Computed values

* Fm-3m NbN(100) on Pmn21 Cu2CdSiS4(010): r2SCAN+rVV10 shortest nearest-neighbour distance across the interface 2.01 Å, dipole potential step across the interface -0.80 eV
* lithium/indium arsenide (110): r2SCAN with HSE06 band edges (remark: this method failed a lab check: a barrier's change between two contacts on one III–V crystal; this method failed a lab check: a barrier's change between two nitrides or other such compounds on Si or Ge) Schottky barrier to the conduction band -1.05 eV, Schottky barrier to the valence band 1.30 eV